DFT results

## AgCl6MgTl [P312]
r²SCAN results
hole effective mass in the heaviest direction: 2.98 m₀
splitting between the top two valence bands at the VBM: 0.00 eV
minimum CB to CB+1 separation ΔE_min around the CBM: 3.57 eV
minimum energy spacing between the highest and second-highest valence bands near the band edge: 0.00 eV
r²SCAN mean in-plane hole mass: 2.98 m₀